Simulation summary

Formula  Space group  Method  Remark  Formation energy [eV/atom]
CaAu2O4  I41/a  PBEsol+D3  doubtful: it includes the strain energy of another functional's geometry  -1.30
Y8Si5C  I-4  DFT-r2SCAN  -  -0.72